| Formula | System | Method | Theoretical band gap [eV] |
|---|---|---|---|
| LT-TiPtGe | +2% uniaxial strain along [111] | LDA | 0.83 |